Q: What does r2SCAN+rVV10 give for Hf(OtBu)4 adsorbed on hydroxylated monoclinic HfO2(-111), with 2.3 terminal OH and 2.3 bridging OH per nm² (molecular adsorption, coverage 0.57 nm⁻²)?
A: The net Bader charge of the adsorbate is 0.04 e and the adsorption-induced vacuum level shift is -0.67 eV.

Q: What does r2SCAN+rVV10 give for CF3 on clean Rh(111) (molecular adsorption, coverage 1.01 nm⁻²)?
A: The net Bader charge of the adsorbate is -0.36 e, the adsorption-induced work function change is 0.40 eV and the modulus of the adsorbate's Hirshfeld-projected spin magnetic moment is 0.00 μB.

Q: What does rev-vdW-DF2 give for CH2OH on the Al-terminated (100) surface of RuAl?
A: The net Bader charge of the adsorbate is -0.91 e, the ΔWF on adsorption, 1.07 nm² per adsorbate is -0.30 eV and the highest harmonic wavenumber of the adsorbate is 3618 cm⁻¹.

Q: What does rev-vdW-DF2 give for OH on Mo(110) with 10.7 preadsorbed O atoms per nm² (in-plane cell area 1.12 nm²) (remark: the layer has a lower arrangement that the search missed)?
A: The net Bader charge of the adsorbate is -0.53 e, the work function change upon adsorption, ΔΦ is -0.36 eV and the highest harmonic wavenumber of the adsorbate is 3592 cm⁻¹.

Q: What does rev-vdW-DF2 give for CHCHCHCHCC(ads) on β-Mo2N(001) (Mo/N-term.)?
A: The net Bader charge of the adsorbate is -1.89 e, the ΔWF on adsorption, 1.08 nm² per adsorbate is -0.05 eV and the highest harmonic wavenumber of the adsorbate is 3029 cm⁻¹.

Task: estimate the r2SCAN+rVV10 result for benzotriazole adsorbed on bare α-Al2O3(0001) (molecular adsorption, coverage 0.73 nm⁻²).
Answer: net Bader charge of the adsorbate -0.04 e and adsorption-induced vacuum level shift -0.38 eV

Q: What does r2SCAN+rVV10 give for SiMe3Cl adsorbed on bare W(110) (coverage 0.88 per nm², intact) (remark: at best metastable, as a reacted form is lower in r2SCAN+rVV10)?
A: The net Bader charge of the adsorbate is -0.04 e and the adsorption-induced work function change is -1.22 eV.

Task: estimate the rev-vdW-DF2 result for F adatom on Ir(111) already carrying 3.9 C atoms/nm² (in-plane cell area 1.03 nm²) (remark: the search may have missed a lower arrangement of the layer).
Answer: net Bader charge of the adsorbate -0.56 e, work function change upon adsorption, ΔΦ 0.34 eV and highest harmonic wavenumber of the adsorbate 501 cm⁻¹

Task: estimate the rev-vdW-DF2 result for the cyclic adsorbate cyclo[CH2CH2CHCHCH] on a Cu(111) slab.
Answer: net Bader charge of the adsorbate -0.19 e, ΔWF on adsorption, 0.9 nm² per adsorbate -0.86 eV and highest harmonic wavenumber of the adsorbate 3099 cm⁻¹

Q: What does r2SCAN+rVV10 give for SiH2(NHtBu)2 adsorbed on amorphous SiO2 with 4.1 Si-CH3 per nm² (molecular adsorption, coverage 0.69 nm⁻²) (remark: one small patch, and a learned potential made the glass)?
A: The net Bader charge of the adsorbate is 0.01 e and the adsorption-induced vacuum level shift is 0.19 eV.

Q: What does r2SCAN+rVV10 give for Et2Zn on a clean Ti(0001) surface (molecular adsorption, coverage 0.84 nm⁻²) (remark: the slab's magnetism is unchecked; the slab's magnetism is probably much exaggerated; at best metastable, as a reacted form is lower in r2SCAN+rVV10; some Bader basins are ill defined)?
A: The net Bader charge of the adsorbate is -1.01 e.

Task: estimate the rev-vdW-DF2 result for CH3N(C)CHCH2 on Al/Co-terminated CoAl(110).
Answer: net Bader charge of the adsorbate -0.59 e, ΔWF on adsorption, 0.91 nm² per adsorbate -0.79 eV and highest harmonic wavenumber of the adsorbate 3167 cm⁻¹

Task: estimate the r2SCAN+rVV10 result for CO2 adsorbed on the clean Si-Co-Si-terminated CoSi2(111) surface (molecular adsorption, coverage 0.91 nm⁻²).
Answer: net Bader charge of the adsorbate -1.46 e and adsorption-induced work function change 0.08 eV

Task: estimate the rev-vdW-DF2 result for CH3NCH adsorbed on N/Ti-terminated TiN(100).
Answer: net Bader charge of the adsorbate -0.61 e, ΔWF on adsorption, 1.07 nm² per adsorbate -0.01 eV and highest harmonic wavenumber of the adsorbate 2974 cm⁻¹

Q: What does r2SCAN+rVV10 give for SiH(NMe2)3 adsorbed on bare AlN(10-10) (molecular adsorption, coverage 1.08 nm⁻²) (remark: at best metastable, as a reacted form is lower in r2SCAN+rVV10)?
A: The net Bader charge of the adsorbate is -0.12 e and the adsorption-induced vacuum level shift is -2.12 eV.

Task: estimate the rev-vdW-DF2 result for Ru(C2H5)Cp(CO)2 adsorbed on Ru(0001) precovered with 3.1 C2H5 per nm² (1.59 nm² cell).
Answer: net Bader charge of the adsorbate -1.05 e, work function change upon adsorption, ΔΦ -0.22 eV and highest harmonic wavenumber of the adsorbate 3169 cm⁻¹

Task: estimate the r2SCAN+rVV10 result for TiCl4 on clean anatase TiO2(001) (molecular adsorption, coverage 0.78 nm⁻²) (remark: partly dissociated, with a bond stretched by over 18%; the real surface's reconstruction is left out; at best metastable, as a reacted form is lower in r2SCAN+rVV10; a bond of the surface opens).
Answer: net Bader charge of the adsorbate -0.13 e and adsorption-induced vacuum level shift 1.23 eV

Q: What does rev-vdW-DF2 give for Cl* on O-precovered, Si-terminated tetragonal MoSi2(112) (12.1 O/nm²) (in-plane cell area 1.24 nm²) (remark: the surface itself rearranges; the layer has a lower arrangement that the search missed; may include a further rebuilding of the surface)?
A: The net Bader charge of the adsorbate is -0.73 e, the work function change upon adsorption, ΔΦ is 0.20 eV and the highest harmonic wavenumber of the adsorbate is 335 cm⁻¹.

Task: estimate the r2SCAN+rVV10 result for AlCl3 adsorbed on Si0.5Ge0.5(100) with OH on the Si and H on the Ge of each dimer, on alternate sides of the row (molecular adsorption, coverage 0.82 nm⁻²) (remark: one random arrangement of the alloy).
Answer: net Bader charge of the adsorbate 0.00 e and adsorption-induced vacuum level shift 0.91 eV

Task: estimate the rev-vdW-DF2 result for CoF on the (0001) surface of cobalt.
Answer: net Bader charge of the adsorbate -0.11 e, ΔWF on adsorption, 0.85 nm² per adsorbate 0.95 eV and highest harmonic wavenumber of the adsorbate 659 cm⁻¹

Task: estimate the rev-vdW-DF2 result for Ti(CH3CH(CH3)O)3 adsorbed on Al-terminated γ-TiAl(110).
Answer: net Bader charge of the adsorbate -0.67 e, ΔWF on adsorption, 1.83 nm² per adsorbate -0.85 eV and highest harmonic wavenumber of the adsorbate 3017 cm⁻¹

Task: estimate the r2SCAN+rVV10 result for benzene adsorbed on β-Si3N4(0001) with 6.0 NH2 and 6.0 NH per nm² (coverage 0.67 per nm², intact).
Answer: net Bader charge of the adsorbate 0.00 e and adsorption-induced vacuum level shift 0.07 eV

Q: What does rev-vdW-DF2 give for Al(CH3CH(CH2)CH3)Cp adsorbed on Al/Ir-terminated IrAl(110)?
A: The net Bader charge of the adsorbate is 0.32 e, the ΔWF on adsorption, 1.79 nm² per adsorbate is -0.53 eV and the highest harmonic wavenumber of the adsorbate is 3073 cm⁻¹.

Task: estimate the rev-vdW-DF2 result for Al(Me-amd) adsorbed on Al/Rh-terminated RhAl(110) (Me-amd: N,N'-dimethylacetamidinate).
Answer: net Bader charge of the adsorbate 1.13 e, ΔWF on adsorption, 1.01 nm² per adsorbate -1.56 eV and highest harmonic wavenumber of the adsorbate 3057 cm⁻¹